formula; system; theory; remark; formation energy at the Fermi energy of the electrode, using the F2 molecule as the chemical potential reference [eV]
interstitial fluorine in a monoclinic HfO2(010) stack between TiN(001) electrodes; 9.2 Å from the electrode's outer plane at interface 1, in the monoclinic HfO2, 9.4×10¹³ per cm²; r²SCAN; "one site in one model; the defect moves or rebonds away from this site; includes a wider rearrangement of the stack; only one void was searched; not checked against measurements"; -3.33